[DFT (r2SCAN)] Ni2AgSi4 in R-3m: density ρ = 5.64 g/cc, energy relative to competing phases = 56 meV atom⁻¹, cohesive energy = 4.64 eV atom⁻¹, Fermi-level density of states = 0.22 per eV per atom
[DFT (r2SCAN)] InAlSeS2 in Cc: density ρ = 3.81 g/cc, energy relative to competing phases = 22 meV atom⁻¹, cohesive energy = 3.85 eV atom⁻¹
[DFT (r2SCAN)] ZnInAlO4 in Cmcm: density ρ = 5.59 g/cc, energy relative to competing phases = 92 meV atom⁻¹, cohesive energy = 4.94 eV atom⁻¹
[r2SCAN+rVV10] SrHgSn in P63/mmc: density ρ = 7.51 g/cc, energy relative to competing phases = 20 meV atom⁻¹, cohesive energy = 2.70 eV atom⁻¹, Fermi-level density of states = 0.08 per eV per atom
[DFT (r2SCAN)] Ir2AuBe3 in P4/mmm: density ρ = 14.69 g/cc, energy relative to competing phases = -16 meV atom⁻¹, cohesive energy = 5.36 eV atom⁻¹, Fermi-level density of states = 0.17 per eV per atom
[DFT (r2SCAN)] Sc2SbO in Pmmn: density ρ = 5.24 g/cc, energy relative to competing phases = 45 meV atom⁻¹, cohesive energy = 5.53 eV atom⁻¹, Fermi-level density of states = 0.40 per eV per atom
[r2SCAN+U] betaI-lithium cobalt orthosilicate: density ρ = 3.34 g/cc, energy relative to competing phases = -33 meV atom⁻¹
[r2SCAN+rVV10] CuZn2GaTe4 in I-42m: density ρ = 5.85 g/cc, energy relative to competing phases = 5 meV atom⁻¹, cohesive energy = 2.99 eV atom⁻¹
[DFT (r2SCAN)] LiCaZn in C2/m: density ρ = 2.67 g/cc, energy relative to competing phases = 18 meV atom⁻¹, cohesive energy = 1.86 eV atom⁻¹, Fermi-level density of states = 0.67 per eV per atom
[DFT (r2SCAN)] Sr2CeO4 in Pbam: density ρ = 5.51 g/cc, energy relative to competing phases = -36 meV atom⁻¹, cohesive energy = 6.04 eV atom⁻¹
[DFT (r2SCAN)] CdZn4O5 in Cmc2_1: density ρ = 6.00 g/cc, energy relative to competing phases = 20 meV atom⁻¹, cohesive energy = 3.66 eV atom⁻¹
[r2SCAN+rVV10] NbVO5 in Pnma: density ρ = 3.24 g/cc, energy relative to competing phases = 19 meV atom⁻¹, cohesive energy = 6.43 eV atom⁻¹